First-principles data

Formula & Space group & Method & Reflectivity at 450 nm [%] & Reflectivity at 550 nm [%] & Reflectivity at 633 nm [%] & Reflectivity at 650 nm [%] \\
\hline
Co2RhGa3 & P4/mmm & DFT (r2SCAN) & 41 & 49 & 51 & 51 \\